Calculated properties

When gaseous Al(acac)2 (name: bis(acetylacetonato)aluminium) is calculated with G0W0@ωB97X-D3(BJ)//ωB97X-D3(BJ) (remark: not checked against measurements), the BE of occupied level 19 (levels counted from the highest, degeneracies grouped) is 13.7 eV, the BE of occupied level 20 (levels counted from the highest, degeneracies grouped) is 14.0 eV, the BE of occupied level 21 (levels counted from the highest, degeneracies grouped) is 14.1 eV, the BE of occupied level 22 (levels counted from the highest, degeneracies grouped) is 14.4 eV, the BE of occupied level 23 (levels counted from the highest, degeneracies grouped) is 15.1 eV and the BE of occupied level 24 (levels counted from the highest, degeneracies grouped) is 15.1 eV.

When the gas-phase dissociation Te(OiPr)2⁺ → Te(OiPr) + OiPr⁺ (rearranged) is calculated with ωB97M-V//ωB97X-D3(BJ) (remark: not checked against measurements), the dissociation energy (T = 0 K) is 0.35 eV.

When Ti replacing Ga neighboring F replacing O in β-gallium oxide (charge +1, spin 1/2, on the O site with 3 Ga at a mean 1.91 Å and the Ga site with 6 O at a mean 2.00 Å, about C1 symmetry, nucleus: Ga with 5 O at 1.91 to 2.00 Å, 3.25 Å from the atom with the most spin) is calculated with PBEsol on HSE06 geometries, the e²qQ/h for ⁶⁹Ga is 27.8 MHz and the Voronoi spin population of the atom is 0.008 electrons.

We ran rev-vdW-DF2//r2SCAN+rVV10 on the reaction Cl* + H* → HCl(g) (recombinative desorption) at two bonded surface atoms (Al-Cl and As-H) on otherwise pristine AlAs(110) surface (lateral cell size 1.36 nm²) (remark: r2SCAN+rVV10 missed its lab check on barriers) and found that its energy barrier is 1.44 eV, its reverse barrier from the adsorbed products is 0.14 eV and its maximum rise in energy from any state to a later one on the full reaction and desorption profile is 1.66 eV.

We ran harmonic transition-state theory on RPBE//rev-vdW-DF2 on the loss of H from Ir(acac)(CO)2* to give Ir(CH3C(O)CC(CH3)O)(CO)2* and H* on Ir(211) precovered by NH at 7.7 per nm² (1.82 nm² cell, acac: acetylacetonate) (remark: it may split as it lands; the barrier may be far too high, as the path may not begin at the reactant's lowest pose; may be too fast, as any rise to the separated fragments isn't counted; the reactant is unbound in this method, so this means little) and found that its log10(k_f/s⁻¹) at 200 °C is 7.5, its log10(k_f/s⁻¹) at 300 °C is 8.7 and its log10(k_f/s⁻¹) at 400 °C is 9.6.

When the etch step *Ru + *Br → RuBr(g) (the Ru is an adatom, and takes Br from the terrace) on (110) surface of RuAl with 1.0 terrace Br per nm² (A = 1.00 nm² per surface cell) is calculated with rev-vdW-DF2//r2SCAN+rVV10 (remark: not checked against measurements; its electronic state is in doubt; r2SCAN+rVV10's magnetism here may be an artefact; the open-shell product is less sure), the E_rxn to the isolated products is 5.53 eV and the desorption energy (E_des) of the gas-phase product is 5.70 eV.

When the gas-phase abstraction Ir(MeCp)(chd) + Cl → Ir(cyclo[CH2CHCHCHCHCH])(MeCp) + HCl (chd: 1,3-cyclohexadiene) is calculated with PBE0-D3(BJ)//ωB97X-D3(BJ) (remark: the same calculation in ωB97M-V missed its lab check on transition metals' reaction enthalpies), the molar reaction enthalpy Δ_rH at T = 298 K is -61.9 kJ/mol.

We ran DFT-r2SCAN on an O atom (bonded to 2 Ga and 1 Zn; 2.93 Å from the defect) at interstitial H (charge -1; as H on metal; nearest metals In at 1.7 Å, Ga at 2.6 Å, In at 2.7 Å, Ga at 2.8 Å and Zn at 2.8 Å) in amorphous indium gallium zinc oxide with an atomic ratio of In:Ga:Zn = 1:4:1 (remark: such values missed their lab check; a learned potential made the glass; usually not the lowest form at this charge) and found that its oxygen-17 quadrupolar coupling C_Q is 6.09 MHz and its electric-field-gradient (EFG) asymmetry η is 0.53.